Within DFT-r2SCAN, Cu at the symmetric Σ7 [1̄11] tilt grain boundary on the (321) plane in bcc Mo (ground-state solute position, one solute per 0.93 nm² of boundary) is found to have a shortest Cu-Mo distance from the solute of 2.51 Å, a net Bader charge of the Cu solute of -0.55 e and a Voronoi cell volume of the Cu solute of 14.9 Å³.

Within DFT-r2SCAN, ZnO (space group P63mc) doped with 1.2×10²¹ cm⁻³ Al (2.78% of the Zn sublattice) (periodically repeated neutral dopants, lattice constants fixed at the undoped r2SCAN values, no SOC) (remark: not checked against measurements) is found to have a change in VBM energy due to doping, with the host atom cores as reference of -0.036 eV, a retained spectral weight at the valence band maximum (VBM) of 89 %, a VBM weight on Al of 0.0 %, a doping-induced conduction band edge shift (aligned at the host cores) of -0.050 eV, a CBM spectral weight of 100 % and an aluminum character of the conduction band edge of 0.9 %.

Within transition-state theory on optB88-vdW//r2SCAN+rVV10, the reaction O-H* + HfCl4 → O-HfCl3* + HCl on amorphous Si₂N₂O functionalized with NH₂ at 1.7/nm², OH at 3.4/nm² and NH at 3.4/nm² (1.18 nm² slab cell, gas phase at 10 Pa) (remark: not checked against measurements; its edge-sharing tetrahedra may be unusually reactive; one patch of a glass that a learned potential made; the adsorbed by-product has given its proton to another atom; the slab has a lower form) is found to have an Arrhenius desorption energy E_des of the gaseous product, T = 250 °C of 0.57 eV and a 250 °C desorption rate constant of the gaseous product, as log10(k/s⁻¹) of 10.7.

Within DFT-PBEsol, La-substituted wurtzite AlN (33.3% cation-site substitution) ((0001) film, -1% biaxial strain, one Al₃₂La₁₆N₄₈ SQS, single-domain) (remark: the same calculation in r2SCAN+rVV10 missed its lab check) is found to have a piezoelectric charge constant d33,f of a clamped film, perpendicular to the film plane of 4.76 pm/V.

B2 LuMg (at the r2SCAN equilibrium geometry) was studied in LAK + Boltzmann transport with a constant relaxation time (remark: the same calculation in r2SCAN missed its lab check on Hall coefficients for a constant mean free path; the mean Hall coefficient's sign depends on the scattering that is assumed), where its low-field ordinary Hall constant at 295 K (positive if hole-like) equals -0.676 ×10⁻¹⁰ m³/C.

Within PBEsol ΔSCF on r2SCAN+rVV10 geometries, a Cl atom (in Cl3Ti; bonded to Ti, and to Ru of the surface; one of 2 alike) of the adsorbed product of the step TiCl4 → TiCl3* + Cl* on Ru(0001), with a quarter layer of O in hcp hollows (2×2) (coverage 0.99 per nm²) (remark: not checked against measurements; the product may have lower forms) is found to have a Cl 2p3/2 binding energy shift relative to Cl bonded to Ti in gas-phase TiCl₄ (work function of the adsorbate-free surface added) of -2.46 eV.

Within PW6B95-D3(BJ)//ωB97X-D3(BJ), the gas-phase abstraction Co(tmeda)Cl2 + CH3 → Co(tmeda)Cl + CH3Cl (tmeda: tetramethylethylenediamine) (remark: the same calculation in ωB97M-V missed its lab check on transition metals' reaction enthalpies) is found to have a molar reaction enthalpy ΔrH at T = 298 K of 56.9 kJ/mol.

acid hydrolysis of the Al–As bond in the AlAs cluster model AlCl₂(H₂O)-AsH₂ by aqueous H₃O⁺ (extra explicit H2O: 3, etchant: 1 mol/L, reaction type: hydrolysis) was studied in ωB97M-V/C-PCM//B3LYP-D4 (remark: this method missed its lab check; the change with temperature is unreliable; the metal has fewer neighbors than in many solids, so may react far more easily than its film; the metal may hold too few waters; ωB97M-V's barriers on metals are below measured ones), where its common logarithm of the transition-state theory (TST) rate per bond per second in 1 molar etchant at 80 °C equals 3.8 and its common logarithm of the transition-state theory (TST) rate per bond per second in 1 molar etchant at 160 °C equals 3.6.